rhombohedral Mg<sub>2</sub>YPd<sub>4</sub>Al (10-10) surface in R-3m, 5.2 Å film | DFT (r2SCAN) | surface energy σ 1.30 J m⁻²
hexagonal Ti<sub>2</sub>MoAlC<sub>2</sub> in P6<sub>3</sub>mc, neutral aluminum-on-titanium antisite defect (3-fold site), 48-atom cell, from the pure elements | N12 (remark: doubtful: it includes the strain energy of another functional's geometry) | E<sub>form</sub> 1.80 eV